Relaxed structures from a DFT study of the reaction Te(C2H5)2(g) → TeC2H5* + C2H5* (dissociative adsorption; TeC2H5 goes to the Ga atom and C2H5 to the P atom) at two bonded surface atoms (bare Ga and bare P) on clean GaP(110)

They can include metastable forms, forms that only their symmetry keeps from distorting, and reference structures, such as a clean host or a free molecule. Many lattices were held, and may come from another functional. Learned potentials proposed many of the starting structures, and made any amorphous part.

A slab (4 C, 30 Ga, 22 H, 30 P and 1 Te atoms), relaxed in r2SCAN+rVV10 with the first 24 atoms held:
87
Lattice="11.5332 0 0 0 10.8736 0 0 0 27.5" pbc="T T F"
H 1.922 3.625 6
H 5.767 3.625 6
H 9.611 3.625 6
H 1.922 9.062 6
H 5.767 9.062 6
H 9.611 9.062 6
H 0 0.534 6.114
H 3.844 0.534 6.114
H 7.689 0.534 6.114
H 0 5.97 6.114
H 3.844 5.97 6.114
H 7.689 5.97 6.114
P 0 1.359 7.282
P 3.844 1.359 7.282
P 7.689 1.359 7.282
Ga 1.922 2.718 7.282
Ga 5.767 2.718 7.282
Ga 9.611 2.718 7.282
P 0 6.796 7.282
P 3.844 6.796 7.282
P 7.689 6.796 7.282
Ga 1.922 8.155 7.282
Ga 5.767 8.155 7.282
Ga 9.611 8.155 7.282
P 1.924 4.012 9.218
P 5.767 4.006 9.221
P 9.611 4.012 9.221
Ga 0.003 5.37 9.176
Ga 3.848 5.369 9.174
Ga 7.685 5.369 9.173
P 1.922 9.45 9.217
P 5.766 9.454 9.214
P 9.612 9.452 9.213
Ga 0.001 10.812 9.178
Ga 3.843 10.816 9.183
Ga 7.689 10.812 9.176
P 3.841 1.281 11.132
P 7.686 1.278 11.12
P 11.532 1.28 11.128
Ga 1.922 2.649 11.121
Ga 5.764 2.647 11.132
Ga 9.607 2.646 11.123
P 0.006 6.706 11.128
P 3.846 6.709 11.122
P 7.691 6.718 11.116
Ga 1.927 8.083 11.113
Ga 5.763 8.085 11.108
Ga 9.62 8.076 11.1
P 5.77 3.999 13.049
P 1.935 9.472 13.035
P 5.756 9.477 13.027
P 9.609 9.462 13.016
P 1.926 4.02 13.056
P 9.602 4.016 13.061
Ga 3.861 5.371 13.101
Ga 7.667 5.377 13.085
Ga 11.528 5.371 13.114
Ga 0.005 10.815 13.106
Ga 7.684 10.827 13.099
Ga 3.851 10.861 13.139
Ga 1.902 7.719 14.54
Ga 5.73 7.74 14.543
Ga 9.607 7.727 14.535
Ga 9.618 2.24 14.567
Ga 1.946 2.27 14.582
Ga 5.812 2.465 14.822
P 7.703 1.102 15.135
P 7.663 6.612 15.127
P 0.018 1.128 15.165
P 3.873 1.165 15.183
P 3.824 6.587 15.151
P 11.516 6.584 15.164
H 8.591 4.09 16.428
Te 6.034 4.001 17.116
C 8.177 3.853 17.412
H 8.365 2.801 17.641
H 6.119 1.428 17.853
H 4.529 2.105 18.221
H 8.484 5.846 18.189
C 5.603 2.259 18.34
C 8.694 4.811 18.466
H 9.781 4.704 18.555
H 8.253 4.621 19.447
C 6.011 2.432 19.79
H 7.091 2.557 19.895
H 5.524 3.296 20.25
H 5.73 1.543 20.364

A slab (4 C, 30 Ga, 22 H, 30 P and 1 Te atoms), relaxed in r2SCAN+rVV10 with the first 24 atoms held:
87
Lattice="11.5332 0 0 0 10.8736 0 0 0 27.5" pbc="T T F"
H 1.922 3.625 6
H 5.767 3.625 6
H 9.611 3.625 6
H 1.922 9.062 6
H 5.767 9.062 6
H 9.611 9.062 6
H 0 0.534 6.114
H 3.844 0.534 6.114
H 7.689 0.534 6.114
H 0 5.97 6.114
H 3.844 5.97 6.114
H 7.689 5.97 6.114
P 0 1.359 7.282
P 3.844 1.359 7.282
P 7.689 1.359 7.282
Ga 1.922 2.718 7.282
Ga 5.767 2.718 7.282
Ga 9.611 2.718 7.282
P 0 6.796 7.282
P 3.844 6.796 7.282
P 7.689 6.796 7.282
Ga 1.922 8.155 7.282
Ga 5.767 8.155 7.282
Ga 9.611 8.155 7.282
P 1.924 4.019 9.215
P 5.767 4.009 9.223
P 9.608 4.012 9.221
Ga 3.851 5.373 9.178
Ga 7.685 5.373 9.176
Ga 11.53 5.37 9.174
P 1.922 9.447 9.218
P 5.767 9.444 9.224
P 9.611 9.45 9.214
Ga -0.001 10.808 9.175
Ga 3.847 10.805 9.17
Ga 7.687 10.81 9.176
P 3.85 1.296 11.101
P 7.684 1.28 11.117
P 11.53 1.288 11.119
Ga 1.917 2.648 11.106
Ga 5.778 2.663 11.145
Ga 9.602 2.651 11.126
P 3.844 6.7 11.137
P 7.693 6.712 11.127
P 11.531 6.701 11.127
Ga 1.921 8.069 11.107
Ga 5.766 8.074 11.126
Ga 9.614 8.082 11.107
P 1.931 4.018 13.046
P 1.919 9.467 13.024
P 9.605 9.487 13.012
Ga 3.856 10.799 13.018
P 5.782 3.989 13.074
P 9.6 4.015 13.064
Ga 3.884 5.368 13.13
Ga 7.669 5.385 13.113
Ga 11.525 5.374 13.118
P 5.777 9.455 13.059
Ga 11.531 10.829 13.091
Ga 7.679 10.861 13.114
Ga 1.924 7.702 14.524
Ga 9.614 7.743 14.52
Ga 1.804 2.312 14.597
Ga 9.567 2.261 14.59
Ga 5.768 7.691 14.577
P 3.902 1.331 14.939
Ga 5.921 2.648 15.018
P 11.527 6.596 15.15
P 7.686 1.101 15.166
P 11.489 1.114 15.184
P 3.83 6.576 15.174
P 7.715 6.599 15.159
H 2.188 9.934 16.126
H 4.753 10.301 16.115
C 4.028 0.198 16.409
H 8.461 4.132 16.63
C 2.74 10.449 16.921
H 4.513 0.793 17.192
Te 5.851 3.948 17.241
H 2.065 0.329 17.33
C 8.005 3.801 17.569
H 8.236 2.75 17.744
H 2.959 9.723 17.709
H 8.194 5.738 18.514
C 8.431 4.691 18.719
H 9.513 4.616 18.874
H 7.937 4.407 19.651

A slab (4 C, 30 Ga, 22 H, 30 P and 1 Te atoms), relaxed in r2SCAN+rVV10 with the first 24 atoms held:
87
Lattice="11.5332 0 0 0 10.8736 0 0 0 27.5" pbc="T T F"
H 1.922 3.625 6
H 5.767 3.625 6
H 9.611 3.625 6
H 1.922 9.062 6
H 5.767 9.062 6
H 9.611 9.062 6
H 0 0.534 6.114
H 3.844 0.534 6.114
H 7.689 0.534 6.114
H 0 5.97 6.114
H 3.844 5.97 6.114
H 7.689 5.97 6.114
P 0 1.359 7.282
P 3.844 1.359 7.282
P 7.689 1.359 7.282
Ga 1.922 2.718 7.282
Ga 5.767 2.718 7.282
Ga 9.611 2.718 7.282
P 0 6.796 7.282
P 3.844 6.796 7.282
P 7.689 6.796 7.282
Ga 1.922 8.155 7.282
Ga 5.767 8.155 7.282
Ga 9.611 8.155 7.282
P 1.924 4.012 9.22
P 5.767 4.006 9.221
P 9.612 4.011 9.221
Ga 0.001 5.371 9.177
Ga 3.848 5.37 9.174
Ga 7.686 5.368 9.173
P 1.922 9.451 9.215
P 5.767 9.453 9.215
P 9.612 9.452 9.214
Ga 0.001 10.812 9.178
Ga 3.844 10.812 9.178
Ga 7.689 10.813 9.178
P 0.001 1.277 11.128
P 3.846 1.277 11.126
P 7.688 1.277 11.126
Ga 1.925 2.644 11.119
Ga 5.767 2.645 11.129
Ga 9.61 2.644 11.122
P 0.001 6.708 11.129
P 3.844 6.714 11.118
P 7.69 6.715 11.117
Ga 1.922 8.082 11.109
Ga 5.767 8.085 11.11
Ga 9.613 8.082 11.107
P 5.767 3.999 13.042
P 1.931 9.471 13.029
P 5.767 9.471 13.034
P 9.603 9.471 13.028
P 1.926 4.012 13.057
P 9.607 4.014 13.059
Ga 0.001 5.368 13.11
Ga 3.86 5.367 13.085
Ga 7.674 5.369 13.084
Ga 0 10.817 13.108
Ga 3.855 10.847 13.124
Ga 7.679 10.847 13.123
Ga 1.91 7.721 14.533
Ga 5.767 7.721 14.54
Ga 9.626 7.721 14.532
Ga 1.929 2.254 14.58
Ga 9.603 2.255 14.58
Ga 5.767 2.489 14.836
P 3.837 6.589 15.133
P 7.698 6.59 15.132
P -0.001 1.126 15.171
P 3.858 1.144 15.162
P 7.675 1.142 15.162
P 0.001 6.578 15.162
H 2.602 3.85 16.795
H 8.926 3.857 16.765
Te 5.767 4.194 17.055
H 4.203 2.136 17.824
H 7.34 2.137 17.812
C 8.704 3.836 17.838
C 2.836 3.833 17.865
C 4.179 3.182 18.136
C 7.365 3.184 18.122
H 2.807 4.87 18.206
H 8.735 4.874 18.181
H 9.507 3.282 18.334
H 2.039 3.278 18.37
H 4.466 3.256 19.188
H 7.088 3.258 19.177

A slab (4 C, 30 Ga, 22 H, 30 P and 1 Te atoms), relaxed in r2SCAN+rVV10 with the first 24 atoms held:
87
Lattice="11.5332 0 0 0 10.8736 0 0 0 27.5" pbc="T T F"
H 1.922 3.625 6
H 5.767 3.625 6
H 9.611 3.625 6
H 1.922 9.062 6
H 5.767 9.062 6
H 9.611 9.062 6
H 0 0.534 6.114
H 3.844 0.534 6.114
H 7.689 0.534 6.114
H 0 5.97 6.114
H 3.844 5.97 6.114
H 7.689 5.97 6.114
P 0 1.359 7.282
P 3.844 1.359 7.282
P 7.689 1.359 7.282
Ga 1.922 2.718 7.282
Ga 5.767 2.718 7.282
Ga 9.611 2.718 7.282
P 0 6.796 7.282
P 3.844 6.796 7.282
P 7.689 6.796 7.282
Ga 1.922 8.155 7.282
Ga 5.767 8.155 7.282
Ga 9.611 8.155 7.282
P 1.922 4.012 9.219
P 5.766 4.005 9.222
P 9.61 4.011 9.22
Ga 3.848 5.368 9.173
Ga 7.685 5.369 9.173
Ga 11.531 5.37 9.175
P 9.61 9.45 9.216
P 1.921 9.452 9.213
P 5.768 9.452 9.216
Ga 3.845 10.81 9.177
Ga 7.69 10.812 9.18
Ga 11.531 10.81 9.176
P 0.001 1.274 11.127
P 3.847 1.274 11.124
P 7.689 1.278 11.129
Ga 1.925 2.64 11.115
Ga 5.767 2.643 11.131
Ga 9.612 2.643 11.119
P 3.843 6.716 11.115
P 7.687 6.711 11.121
P 11.53 6.709 11.126
Ga 1.918 8.08 11.104
Ga 5.768 8.084 11.112
Ga 9.607 8.081 11.112
P 5.763 3.996 13.047
P 1.929 9.468 13.025
P 5.774 9.473 13.036
P 9.598 9.47 13.034
P 1.927 4.01 13.053
P 9.607 4.016 13.052
Ga 0.002 5.367 13.104
Ga 3.86 5.366 13.078
Ga 7.671 5.365 13.091
Ga 3.855 10.839 13.118
Ga 11.53 10.813 13.108
Ga 7.681 10.858 13.135
Ga 1.913 7.72 14.529
Ga 5.782 7.721 14.541
Ga 9.628 7.716 14.536
Ga 1.918 2.25 14.575
Ga 9.593 2.264 14.576
Ga 5.739 2.487 14.845
P 3.848 6.595 15.123
P 7.705 6.581 15.141
P 3.842 1.129 15.156
P 11.52 1.128 15.166
P 7.665 1.161 15.178
P 0.008 6.575 15.159
H 2.443 4.057 16.539
Te 5.642 4.176 17.069
C 2.598 4.041 17.624
H 3.867 2.272 17.706
H 7.906 2.925 17.728
H 2.599 5.085 17.944
C 3.877 3.323 18.004
H 1.737 3.539 18.078
H 6.539 1.967 18.294
C 6.97 2.97 18.289
H 4.079 3.393 19.075
H 7.605 4.545 19.637
C 7.157 3.55 19.677
H 6.212 3.632 20.22
H 7.819 2.907 20.267

A slab (4 C, 30 Ga, 22 H, 30 P and 1 Te atoms), relaxed in r2SCAN+rVV10 with the first 24 atoms held:
87
Lattice="11.5332 0 0 0 10.8736 0 0 0 27.5" pbc="T T F"
H 1.922 3.625 6
H 5.767 3.625 6
H 9.611 3.625 6
H 1.922 9.062 6
H 5.767 9.062 6
H 9.611 9.062 6
H 0 0.534 6.114
H 3.844 0.534 6.114
H 7.689 0.534 6.114
H 0 5.97 6.114
H 3.844 5.97 6.114
H 7.689 5.97 6.114
P 0 1.359 7.282
P 3.844 1.359 7.282
P 7.689 1.359 7.282
Ga 1.922 2.718 7.282
Ga 5.767 2.718 7.282
Ga 9.611 2.718 7.282
P 0 6.796 7.282
P 3.844 6.796 7.282
P 7.689 6.796 7.282
Ga 1.922 8.155 7.282
Ga 5.767 8.155 7.282
Ga 9.611 8.155 7.282
P 1.921 4.014 9.218
P 5.766 4.005 9.222
P 9.609 4.01 9.22
Ga 3.847 5.368 9.172
Ga 7.684 5.368 9.173
Ga 11.529 5.37 9.175
P 9.61 9.45 9.216
P 1.921 9.452 9.213
P 5.767 9.451 9.215
Ga 3.845 10.81 9.176
Ga 7.689 10.812 9.181
Ga 11.53 10.81 9.176
P 0.002 1.274 11.127
P 3.847 1.275 11.122
P 7.689 1.278 11.13
Ga 1.925 2.641 11.112
Ga 5.767 2.644 11.132
Ga 9.612 2.642 11.12
P 3.841 6.716 11.115
P 7.686 6.709 11.121
P 11.527 6.708 11.126
Ga 1.915 8.078 11.103
Ga 5.768 8.082 11.109
Ga 9.604 8.081 11.111
P 5.764 3.995 13.047
P 1.929 9.462 13.025
P 5.772 9.473 13.032
P 9.597 9.475 13.032
P 1.926 4.008 13.053
P 9.605 4.017 13.052
Ga 0.002 5.366 13.104
Ga 3.861 5.364 13.076
Ga 7.671 5.367 13.096
Ga 3.852 10.836 13.111
Ga 11.53 10.81 13.105
Ga 7.676 10.861 13.138
Ga 1.918 7.715 14.533
Ga 5.792 7.725 14.537
Ga 9.633 7.722 14.531
Ga 1.908 2.238 14.562
Ga 9.584 2.265 14.575
Ga 5.723 2.488 14.847
P 3.86 6.594 15.122
P 7.713 6.589 15.141
P 3.833 1.121 15.152
P 11.511 1.125 15.165
P 7.655 1.167 15.183
P 0.009 6.575 15.157
H 2.982 3.739 16.604
Te 5.561 4.162 17.065
H 8.442 2.907 17.617
C 3.464 3.864 17.577
H 6.237 1.711 18.011
H 3.153 4.831 17.974
H 3.524 1.763 18.123
C 6.434 2.702 18.424
C 3.173 2.718 18.52
C 7.919 2.98 18.574
H 2.089 2.638 18.658
H 8.104 3.975 18.987
H 8.369 2.242 19.246
H 5.9 2.814 19.368
H 3.617 2.875 19.505
